{"compound": "ScIr3Si7", "space_group": "R-3c", "system": "cell and coordinates from the r²SCAN meta-GGA", "method": "DFT-HSE06", "remark": "its Fermi surface is small, so slight doping could change this greatly", "vF (Fermi-surface average) [×10⁵ m/s]": 2.80}
{"compound": "a-InGaZnO4", "system": "O atom (neighbours In at 2.07 Å (which has 5 O), Zn at 2.08 Å (4 O), In at 2.12 Å (5 O); 2.0 Å from the defect) at an O vacancy holding one H (charge -1; as H on metal; the missing O was bonded to 3 In and 1 Zn; nearest metals Zn at 1.5 Å, Zn at 1.7 Å, Zn at 1.8 Å, Zn at 2.4 Å and Zn at 3.2 Å)", "method": "HSE06 ΔSCF on r²SCAN geometries", "remark": "not checked against measurements; a learned potential made the glass; metals trap two of the electrons, and in HSE06 such forms are almost never as stable as charge +1; includes a lasting rearrangement of the glass; without the cell's charged background, about 0.2 eV higher per unit of positive charge", "XPS chemical shift ΔEb of the O 1s level relative to its mean in the defect-free film [eV]": -1.24}
{"compound": "tetragonal (P42/nmc) HfO2 with Mo on 6.25% of the cation sites and compensating vacancies on 3.12% of the cation sites", "system": "stress-free, one quasi-random Hf29Mo2O64 cell", "method": "r²SCAN+rVV10", "remark": "the tetragonal cell is distorted, and is tetragonal only on average", "calculated density [g/cm3]": 9.986, "effective polar-mode frequency [cm^-1]": 221}
{"compound": "GaN", "space_group": "P63mc", "system": "Ge substituting for Ga at an a-type threading edge dislocation (TED), Burgers vector 1/3⟨11-20⟩, line along [0001], glide plane (1-100), core structure: 5/7 ring, one defect per 10.4 Å of line", "method": "HSE06 on r²SCAN geometries", "remark": "the same calculation in r2SCAN missed its lab check in Si", "dislocation binding energy for a Fermi level 1.6 eV above the valence band maximum, positive if attractive [eV]": 0.83, "dislocation binding energy for a Fermi level 2.8 eV above the valence band maximum, positive if attractive [eV]": 2.17}